OH-terminated α-cristobalite SiO₂(101) with 4.9 OH nm⁻² as single silanols, reaction O-AlMe(OH)* + H2O → O-Al(OH)2* + CH4 (co-reactant's ligand exchange; following O-H* + AlMe3 → O-AlMe2* + CH4 and then O-AlMe2* + H2O → O-AlMe(OH)* + CH4; the grafted Al is bonded to one O and one OH of the surface), 1.63 nm² cell | HSE06-D3(BJ)//r2SCAN+rVV10 | calculated gap of the thin slab with its surface states (before the step) 6.41 eV | highest occupied level of the slab (before the step, relative to vacuum) -7.71 eV | lowest unoccupied level of the slab (before the step, relative to vacuum) -1.29 eV | calculated gap of the thin slab with its surface states (at the transition state) 6.63 eV | calculated gap of the thin slab with its surface states (after the step, with any gaseous product gone) 7.18 eV | highest occupied level of the slab (after the step, with any gaseous product gone, relative to vacuum) -8.49 eV